Calculated properties

Crystal & Space group & Functional & Result \\
\hline
NiCoFeV & Pmmm & r²SCAN & reflectance (450 nm) 62 %; reflectance (550 nm) 68 %; reflectance (633 nm) 66 %; reflectance (650 nm) 66 % \\
C$_8$H$_4$N$_2$ & Pmn2$_1$ & r2SCAN+rVV10 & mean electron effective mass 2.30 electron masses \\
Ca2LaNi & Amm2 & r²SCAN & colour CIELAB (L*) 79; colour CIELAB (a*) -1; colour CIELAB (b*) 5; colour CIELAB (C*) 5 \\
Sn$_2$CrF$_6$ & P-1 & r2SCAN+U+rVV10 & mean spins with what they induce (Cr) 4 μB \\
C$_{14}$H$_{10}$N$_8$S$_2$ & P-1 & r2SCAN+rVV10 & mean electron effective mass 12.00 electron masses \\
YPbTlCl$_6$ & P-31c & r2SCAN+SOC & r2SCAN gap with the coupling 3.69 eV \\
In$_5$RuHf & P4/mmm & r²SCAN & plasma frequency 4.77 eV; rms Fermi velocity 6.56 ×10⁵ m/s; resistivity times mean free path 15.1 ×10⁻¹⁶ Ω m²; lowest plasma frequency 4.17 eV; highest plasma frequency 5.04 eV; resistivity times mean free path along best axis 13.5 ×10⁻¹⁶ Ω m² \\
InCdMg$_6$ & P-6m2 & r²SCAN & colour CIELAB (L*) 94; colour CIELAB (a*) 0.00; colour CIELAB (b*) -1; colour CIELAB (C*) 1 \\